Calculated properties

Q: What does r2SCAN with a full core hole give for an O atom (neighbours Zn at 1.92 Å (which has 4 O), In at 2.00 Å (4 O), In at 2.08 Å (5 O); 2.39 Å from the defect) at an O vacancy (charge +2; the missing O was bonded to 3 In; nearest metals In at 2.4 Å, In at 2.6 Å, In at 2.9 Å, Zn at 3.1 Å and In at 4.0 Å) in amorphous InGaZnO4 of low density (4.75 g/cm³) (remark: such values missed their lab check; a learned potential made the glass)?
A: The O K-edge XANES onset shift (same atom, with defect minus without) is -0.70 eV and the shift in the center of gravity of the O K-edge absorption relative to the same atom without the defect is -0.34 eV.